- BaAl2O4 in C2, -3.6% [001] uniaxial strain: PBEsol avg. transverse strain εT 1.314 %
- RuPt2RhAl2 in P-4m2: PBEsol ρλ figure of merit for c-axis transport 18.33 10⁻¹⁶ Ω m²
- GaAl2P3 in P3m1, -2.4% [0001] uniaxial strain: PBEsol computed minimum direct band gap 1.742 eV
- Nb2Ni4Al3Ge3 in I4/mmm, under an applied pressure of 5 GPa: r²SCAN+rVV10 V/N 12.9 Å³ per atom
- CaLu2O4 in Cmcm: DD-PBE0+SOC computed minimum direct band gap 5.727 eV
- RbTaO3 in R-3, with the lattice vectors of KTaO3: HSE06 mean nearest-neighbor separation 2.084 Å, average of the 6 shortest interatomic distances from the Rb site 2.785 Å
- LiCa2AgBr6 in R3: r2SCAN V/N 28.9 Å³ per atom
- HfCu2Zn in P4/mmm: PET-MAD-S 1.6 (machine-learned potential) bulk modulus B0 121 GPa
- La2Pt4Zn3Ag in C222: PET-MAD-S 1.6 (machine-learned potential) bulk modulus B0 112 GPa
- CuHg2BSe4 in I-4: PBEsol V/N 21.9 Å³ per atom
- Ti3MoWAl in I4/mmm: BEEF-vdW density of electronic states g(E) within roughly 0.4 eV on either side of the Fermi level 1.062 states/eV per atom, energy of mixing ΔE_mix (reference states: Ti3Mo2Al and Ti3W2Al, both in space group P4/mmm) 2.142 meV/atom
- ordered AuGaSe0.5Te1.5 in C2: LDA E_form -0.21 eV/atom